1. Ca<sub>2</sub>In<sub>5</sub>Ga in I4/mmm: r2SCAN+rVV10+SOC electronic DOS in a window of about ±0.4 eV centered on the Fermi energy 0.460 states/eV per atom
2. Al<sub>6</sub>N<sub>2</sub>P<sub>3</sub>As in Cm: r2SCAN meta-GGA density 2.955 g/cc, mean nearest-neighbour distance 2.101 Å, unit-cell edge length a 6.243 Å, b-axis lattice constant 10.84 Å, lattice parameter c 6.280 Å, conventional unit cell angle β 109.0 deg